{"compound": "RuCoTiSi6", "space_group": "I4mm", "method": "r2SCAN", "remark": "doubtful: it includes the strain energy of another functional's geometry", "enthalpy of formation [eV/atom]": -0.33}
{"compound": "Ge₂BiSbTe₅", "space_group": "P1", "system": "ordered P1 structure with 56% unlike-atom pairs", "method": "r2SCAN", "enthalpy of formation [eV/atom]": -0.08}